First-principles data

Within r2SCAN shifted to the HSE06 gap, Ag9AlS6 [P1] is found to have a refractive index at long wavelengths of 2.86, an electronic permittivity of 8.20, a refractive index at 589 nm of 3.03, a birefringence at long wavelengths of 0.071, a birefringence at 589 nm of 0.118 and an onset of direct absorption at 1 per μm of 1.08 eV.
Within r2SCAN shifted to the HSE06 gap, GdClF2 [Cmcm, no. 63] is found to have a refractive index at long wavelengths of 1.70, an electronic permittivity of 2.88, a refractive index at 589 nm of 1.71, a birefringence at long wavelengths of 0.086, a birefringence at 589 nm of 0.092 and a Abbe number of 72.
FeAl2TeO8 [Cmmm, no. 65] was studied in r2SCAN+U shifted to the HSE06 gap, where its refractive index at long wavelengths equals 2.15, its electronic permittivity equals 4.62, its refractive index at 589 nm equals 2.24, its birefringence at long wavelengths equals 0.270, its birefringence at 589 nm equals 0.336 and its Abbe number equals 15.
KPbSb [P63mc] was studied in r2SCAN shifted to the HSE06 gap+SOC, where its refractive index at long wavelengths equals 3.81, its electronic permittivity equals 14.5, its refractive index at 589 nm equals 3.73, its birefringence at long wavelengths equals 0.935, its birefringence at 589 nm equals 1.166 and its onset of direct absorption at 1 per μm equals 0.35 eV.
C5H9N2O8Tm [C2221] was studied in r2SCAN+rVV10 shifted to the HSE06 gap, where its refractive index at long wavelengths equals 1.60, its electronic permittivity equals 2.54, its refractive index at 589 nm equals 1.61, its birefringence at long wavelengths equals 0.059, its birefringence at 589 nm equals 0.060 and its Abbe number equals 51.
ordered Rb0.5Na0.5ZnP [P-3m1, no. 164] was studied in r2SCAN shifted to the HSE06 gap, where its refractive index at long wavelengths equals 2.68, its electronic permittivity equals 7.20, its refractive index at 589 nm equals 3.08, its birefringence at long wavelengths equals 0.542, its birefringence at 589 nm equals 0.768 and its onset of direct absorption at 1 per μm equals 1.68 eV.
Cs2PuBr4F2 [C2/m] was studied in r2SCAN+rVV10 shifted to the HSE06 gap, where its refractive index at long wavelengths equals 1.77, its electronic permittivity equals 3.12, its refractive index at 589 nm equals 1.82, its birefringence at long wavelengths equals 0.140, its birefringence at 589 nm equals 0.188 and its onset of direct absorption at 1 per μm equals 2.57 eV.
BaYAgTeSe2 [Cmcm] was studied in r2SCAN+rVV10 shifted to the HSE06 gap, where its refractive index at long wavelengths equals 2.62, its electronic permittivity equals 6.84, its refractive index at 589 nm equals 2.86, its birefringence at long wavelengths equals 0.056, its birefringence at 589 nm equals 0.075 and its onset of direct absorption at 1 per μm equals 2.43 eV.
Within r2SCAN shifted to the HSE06 gap, Ca4PtO6 [R-3c] is found to have a refractive index at long wavelengths of 2.04, an electronic permittivity of 4.18, a refractive index at 589 nm of 2.09, a birefringence at long wavelengths of 0.040, a birefringence at 589 nm of 0.044 and a Abbe number of 29.
AgZrTeO6 [C2/c] was studied in r2SCAN shifted to the HSE06 gap, where its refractive index at long wavelengths equals 2.26, its electronic permittivity equals 5.13, its refractive index at 589 nm equals 3.06, its birefringence at long wavelengths equals 0.353, its birefringence at 589 nm equals 1.754 and its onset of direct absorption at 1 per μm equals 2.17 eV.
InAlVCl6 [P-31c, no. 163] was studied in r2SCAN+U+rVV10 shifted to the HSE06 gap, where its refractive index at long wavelengths equals 1.85, its electronic permittivity equals 3.42, its refractive index at 589 nm equals 1.90, its birefringence at long wavelengths equals 0.017, its birefringence at 589 nm equals 0.018 and its Abbe number equals 25.
Within r2SCAN+rVV10 shifted to the HSE06 gap, C10H10CdCl2N2 [P21/c, no. 14] is found to have a refractive index at long wavelengths of 1.76, an electronic permittivity of 3.08, a refractive index at 589 nm of 1.79, a birefringence at long wavelengths of 0.253, a birefringence at 589 nm of 0.277 and a Abbe number of 31.
Ba2PbO3 [P-1, no. 2] was studied in r2SCAN shifted to the HSE06 gap, where its refractive index at long wavelengths equals 2.05, its electronic permittivity equals 4.22, its refractive index at 589 nm equals 2.13, its birefringence at long wavelengths equals 0.097, its birefringence at 589 nm equals 0.113 and its Abbe number equals 18.
Within r2SCAN+rVV10 shifted to the HSE06 gap, NaCaBr3 [R-3] is found to have a refractive index at long wavelengths of 1.73, an electronic permittivity of 2.99, a refractive index at 589 nm of 1.76, a birefringence at long wavelengths of 0.006, a birefringence at 589 nm of 0.007 and a Abbe number of 35.
Within r2SCAN shifted to the HSE06 gap+SOC, Pb3SnBr6Cl2 [C2/m, no. 12] is found to have a refractive index at long wavelengths of 2.26, an electronic permittivity of 5.11, a refractive index at 589 nm of 2.47, a birefringence at long wavelengths of 0.111, a birefringence at 589 nm of 0.167 and an onset of direct absorption at 1 per μm of 2.41 eV.
KHgAsO4 [I-4, no. 82] was studied in r2SCAN shifted to the HSE06 gap, where its refractive index at long wavelengths equals 1.71, its electronic permittivity equals 2.93, its refractive index at 589 nm equals 1.76, its birefringence at long wavelengths equals 0.055, its birefringence at 589 nm equals 0.055 and its Abbe number equals 20.
Within r2SCAN shifted to the HSE06 gap, Ba2Gd2Si4O13 [C2/c, no. 15] is found to have a refractive index at long wavelengths of 1.73, an electronic permittivity of 2.98, a refractive index at 589 nm of 1.74, a birefringence at long wavelengths of 0.022, a birefringence at 589 nm of 0.023 and a Abbe number of 69.
Within r2SCAN shifted to the HSE06 gap, CaN [C2/m, no. 12] is found to have a refractive index at long wavelengths of 2.59, an electronic permittivity of 6.70, a refractive index at 589 nm of 2.05, a birefringence at long wavelengths of 0.303, a birefringence at 589 nm of 0.749 and an onset of direct absorption at 1 per μm of 1.28 eV.
CuMnPa2O8 [P1] was studied in r2SCAN shifted to the HSE06 gap, where its refractive index at long wavelengths equals 2.39, its electronic permittivity equals 5.73, its refractive index at 589 nm equals 2.52, its birefringence at long wavelengths equals 0.100, its birefringence at 589 nm equals 0.119 and its Abbe number equals 13.
Within r2SCAN+U shifted to the HSE06 gap, MnO2 [I4/m, no. 87] is found to have a refractive index at long wavelengths of 2.45, an electronic permittivity of 5.99, a refractive index at 589 nm of 2.61, a birefringence at long wavelengths of 0.162, a birefringence at 589 nm of 0.168 and a Abbe number of 11. Experiment gives MnO2 (phase not stated) a refractive index of 2.25 (at 589 nm).
ordered CaTe0.5S0.5 [P63/mmc, no. 194] was studied in r2SCAN+rVV10 shifted to the HSE06 gap, where its refractive index at long wavelengths equals 2.33, its electronic permittivity equals 5.41, its refractive index at 589 nm equals 2.48, its birefringence at long wavelengths equals 0.015, its birefringence at 589 nm equals 0.005 and its onset of direct absorption at 1 per μm equals 3.10 eV.
Within r2SCAN shifted to the HSE06 gap, Ca3Cu2O4F2 [I4/mmm, no. 139] is found to have a refractive index at long wavelengths of 2.08, an electronic permittivity of 4.35, a refractive index at 589 nm of 2.22, a birefringence at long wavelengths of 0.464, a birefringence at 589 nm of 0.621 and a Abbe number of 9.1.
Within r2SCAN shifted to the HSE06 gap, Rb5NaF6 [C2/m, no. 12] is found to have a refractive index at long wavelengths of 1.43, an electronic permittivity of 2.04, a refractive index at 589 nm of 1.43, a birefringence at long wavelengths of 0.001, a birefringence at 589 nm of 0.001 and a Abbe number of 93.
YbAsO4 [I41/amd, no. 141] was studied in r2SCAN shifted to the HSE06 gap, where its refractive index at long wavelengths equals 1.72, its electronic permittivity equals 2.97, its refractive index at 589 nm equals 1.74, its birefringence at long wavelengths equals 0.087, its birefringence at 589 nm equals 0.091 and its Abbe number equals 78.
α1-Cr2P2O7 [C2/c] was studied in r2SCAN+U shifted to the HSE06 gap, where its refractive index at long wavelengths equals 1.68, its electronic permittivity equals 2.81, its refractive index at 589 nm equals 1.69, its birefringence at long wavelengths equals 0.050, its birefringence at 589 nm equals 0.051 and its Abbe number equals 63.
Ac(SO4)F [C2/m, no. 12] was studied in r2SCAN shifted to the HSE06 gap, where its refractive index at long wavelengths equals 1.58, its electronic permittivity equals 2.48, its refractive index at 589 nm equals 1.59, its birefringence at long wavelengths equals 0.022, its birefringence at 589 nm equals 0.023 and its Abbe number equals 78.
C14H24Cl12MnN8Nb6 [Fm-3m, no. 225] was studied in r2SCAN+rVV10 shifted to the HSE06 gap, where its refractive index at long wavelengths equals 2.16, its electronic permittivity equals 4.65, its refractive index at 589 nm equals 1.87, its onset of direct absorption at 1 per μm equals 1.95 eV, its theoretical onset above band gap equals 0.34 eV and its onset of direct absorption at 10 per μm equals 1.99 eV.
Within r2SCAN+rVV10 shifted to the HSE06 gap, ordered NaIn0.5Al0.5Te2 [I-4, no. 82] is found to have a refractive index at long wavelengths of 2.42, an electronic permittivity of 5.84, a refractive index at 589 nm of 2.66, a birefringence at long wavelengths of 0.081, a birefringence at 589 nm of 0.058 and an onset of direct absorption at 1 per μm of 2.69 eV.
half-Heusler ZrPdPb was studied in r2SCAN shifted to the HSE06 gap, where its refractive index at long wavelengths equals 4.44, its electronic permittivity equals 19.7, its refractive index at 589 nm equals 5.12, its onset of direct absorption at 1 per μm equals 1.39 eV, its theoretical onset above band gap equals 0.87 eV and its onset of direct absorption at 10 per μm equals 1.60 eV.
Within r2SCAN+U shifted to the HSE06 gap, Sr2Ca6Mn7TiO24 [P1, no. 1] is found to have a refractive index at long wavelengths of 2.58, an electronic permittivity of 6.66, a refractive index at 589 nm of 3.06, a birefringence at long wavelengths of 0.046, a birefringence at 589 nm of 0.239 and an onset of direct absorption at 1 per μm of 2.10 eV.
RbGaSnF6 [P3, no. 143] was studied in r2SCAN shifted to the HSE06 gap, where its refractive index at long wavelengths equals 1.58, its electronic permittivity equals 2.50, its refractive index at 589 nm equals 1.60, its birefringence at long wavelengths equals 0.048, its birefringence at 589 nm equals 0.054 and its Abbe number equals 38.
Within r2SCAN shifted to the HSE06 gap, Tl3CuCd2F9 [C2/m, no. 12] is found to have a refractive index at long wavelengths of 1.69, an electronic permittivity of 2.87, a refractive index at 589 nm of 1.71, a birefringence at long wavelengths of 0.021, a birefringence at 589 nm of 0.023 and a Abbe number of 51.